Computed values

Within r²SCAN+rVV10, the etch step SF6(g) → 2 F (each on 1 Si) + SF4 (on 1 Ge), where the SF4 is held only through its F, with no bond from its S to the surface (SF6 breaking its S-F bond) on bare Si0.5Ge0.5(100), with buckled dimers (p(2×2)) (1.22 nm² cell) (remark: one random arrangement of the alloy) is found to have a fluorine–sulfur separation in the transition state for the bond that breaks of 1.84 Å and a lower limit of the transition-state imaginary vibrational frequency of 415 1/cm.